DFT results

La₂AlIn₃Te₆ (space group Cm) by DFT (PBEsol) -> avg. distance from La to its 6 NNs 3.208 Å, avg. distance from Al to its 6 NNs 2.854 Å
LaY₃PSbBi₂ (space group Pm) by DFT (r2SCAN) -> avg. distance from La to its 6 NNs 3.170 Å, avg. distance from Y to its 6 NNs 3.096 Å